Compound	System	Theory	Remark	Reaction energy for Al doping from corundum with monoclinic ZrO₂ as the by-product [eV per Al]	Change in vacuum-level offset upon doping (face nearer the dopants minus far face) [eV]
free-standing (1̄11) slab of monoclinic (P21/c) ZrO₂ with 6 cation layers	2 × 1 lateral supercell, no passivation, Al_Zr ×2 and V_O ×1 per 89 Å² cell, dopants in the outermost cation plane	LDA on r2SCAN+rVV10 geometries	not checked against measurements	0.825	-0.36